| Compound | Case | Method | Remark | E_vac − EF [eV] |
|---|---|---|---|---|
| SrMg6La5 | (001) film, about 8 Å thick ({110} on the underlying cubic axes) | MVS | - | 3.44 |
| rhombohedral Po | (10-10)-oriented surface, 6.9 Å slab | N12-SX | doubtful | 4.48 |